* tetragonal Ti$_{5}$AlPb$_{2}$ (I4/mcm): DFT (r2SCAN) E$_{form}$ -0.24 eV/atom
* monoclinic Nd$_{4}$N$_{2}$S$_{3}$ (C2/m): DFT (r2SCAN) E$_{form}$ -2.12 eV/atom